{"formula": "LiCa3Mg5P5S", "sg": "P3m1", "xc": "hybrid DFT (HSE06)", "calculated band gap E_g [eV]": 1.0}
{"formula": "Ca2ZnC6", "sg": "P-3m1", "case": "spin-orbit: if heavy", "xc": "linear response in r2SCAN", "λ": 0.37}
{"formula": "Nd4NiSi3O13", "sg": "P63", "xc": "hybrid DFT (HSE06)", "remark": "4f levels left out", "calculated minimum direct energy gap [eV]": 5.01}
{"formula": "In2TiS5", "sg": "C2/m", "case": "(010) surface", "xc": "r2SCAN+rVV10", "surface energy per unit area [J/m²]": 0.5}
{"formula": "Ni3CuSi4", "sg": "Pm", "xc": "DFT (r2SCAN)", "room-temperature resistivity [μΩ·cm]": 12}
{"formula": "SrCuScTe3", "sg": "Cmcm", "case": "temperature: 600, bands: hse06, carriers: electrons, doping: 19", "xc": "AMSET without the carriers' screening of phonons (r2SCAN's bands fitted to HSE06's, with spin-orbit coupling)", "Seebeck coefficient calculated with AMSET at 600 K and an electron concentration of 10¹⁹ cm⁻³ [uV/K]": -328, "maximum n-type power factor at 600 K (AMSET) [μW/(cm K²)]": 5.2, "peak n-type thermoelectric power factor S²σ at 600 K along the most favorable axis, from AMSET [μW/(cm K²)]": 11.1, "ratio of the maximum n-type power factor along the best axis to the worst-axis power factor at the same carrier concentration (AMSET, 600 K)": 6.4, "maximum n-type thermoelectric figure of merit at 600 K for an assumed κ_L": 0.26}
{"formula": "Mg2SiO4", "sg": "R-3", "xc": "hybrid DFT (HSE06)", "calculated minimum direct energy gap [eV]": 6.11, "density [g/cm^3]": 2.68, "energy relative to competing phases [meV per atom]": 22, "measured": "Mg2SiO4 (forsterite, Pnma): band gap 8.4 eV (single crystal); Mg2SiO4 (phase not stated): density 3.21 g/cm³ (orthorhombic)"}
{"formula": "Zr4TiO5", "sg": "P31m", "xc": "r2SCAN+U", "bulk modulus B_0 [GPa]": 200}
{"formula": "Na4Ca2H", "sg": "P-3m1", "xc": "r2SCAN+rVV10", "density [g/cm^3]": 1.27, "cohesive energy [eV/atom]": 1.66}
{"formula": "Ta9Os8AuSn3Sb6", "sg": "P31m", "xc": "DFT (r2SCAN)", "net magnetization [Bohr magnetons per atom]": 0.0}
{"formula": "Si6P", "sg": "Pnma", "xc": "DFT (r2SCAN)", "shear elastic modulus [GPa]": 36, "E [GPa]": 96}
{"formula": "AuSb2", "sg": "Pa-3", "xc": "DFT (r2SCAN)", "rms group velocity of electrons at the Fermi energy [10⁵ m/s]": 7.75, "a-axis plasma frequency [eV]": 4.88, "plasma energy along the b direction [eV]": 4.88, "c-axis plasma frequency [eV]": 4.88}